Computed values

We ran an optimally tuned hybrid (PBE-based, with a spin-orbit correction) on Hg(IO3)2 (mercury(II) iodate) (P21/c) and found that its calculated optimally tuned hybrid-functional separation between the lowest direct gap and the fundamental gap is 0.27 eV.
When beta-cesium tetraiodocadmate (non-spin-polarized) is calculated with r2SCAN+rVV10, the formation energy is -1.3 eV atom⁻¹.
When Mo (Im-3m) is calculated with DFT-r2SCAN, the electrical resistivity due to phonon scattering at 300 K in the direction of highest conductivity (r²SCAN plus any spin-orbit coupling correction) is 5.46 μΩ-cm.
When Hf3C2 (P-3m1) is calculated with r2SCAN+D4, the formation energy is -0.9 eV atom⁻¹.
We ran DFT-r2SCAN on Ba2CdSbO6 (Fm-3m) and found that its net magnetic moment μ is 0.1 Bohr magnetons per atom.
We ran DFT-HSE06 on KScBr4 (P21/c) and found that its net magnetic moment μ is 0.0 Bohr magnetons per atom.
When chalcopyrite zinc silicon nitride (temperature: 300, mass of: Si, mass: 72.6) is calculated with Boltzmann equation in r2SCAN, with Si's mass set to 72.6, the average lattice thermal conductivity at 300 K (BTE, r2SCAN) with the atomic mass of one element changed is 63.55 W/mK, the largest eigenvalue of κ_lat (r2SCAN, phonon BTE, T = 300 K, one element's mass altered) is 70.01 W/mK, the minimum over directions of the lattice thermal conductivity κl at 300 K from r2SCAN Boltzmann transport with mass substitution on one element is 60.33 W/mK, the lattice thermal conductivity anisotropy κ_max/κ_min at 300 K with one element's mass changed (BTE, r2SCAN) is 1.16, the orientationally averaged lattice thermal conductivity κl at 300 K with monoisotopic elements and mass substitution on one species (Peierls–Boltzmann equation, r2SCAN) is 67.84 W/mK and the mean phonon Γ/ω at 300 K (r2SCAN BTE, atomic mass of one species altered) is 0.71 %.
We ran DFT-r2SCAN on RuSb2O6 (P42/mnm) (remark: the magnetic order is undecided) and found that its max. atomic moment is 0.14 μB, its saturation magnetic polarisation Js is 0.02 T and its abs(P(EF)) is 86 %.
We ran DFT-r2SCAN on Ni2Ir (Cmcm) and found that its G is 108 GPa and its E-modulus is 283 GPa.
We ran DFT-r2SCAN on Ni2Be2Si (P3m1) and found that its intrinsic resistivity at 300 K is 10 μΩ-cm.
We ran DFT-r2SCAN on CaAlGe (P-62m) and found that its density is 3.40 g cm⁻³, its atomisation energy per atom is 3.71 eV atom⁻¹ and its total DOS at the Fermi energy is 0.34 per eV per atom.
Measurements on MgS (Fm-3m) find a cohesive energy of 4 eV per atom (from formation heats). Measurements on MgS (cubic, Fm-3m) find a density of 2.68 g/cm³ (298 K). We ran DFT-r2SCAN on MgS (F-43m) and found that its density is 2.06 g cm⁻³, its formation energy with respect to competing phases is 31 meV/atom and its atomisation energy per atom is 3.98 eV atom⁻¹.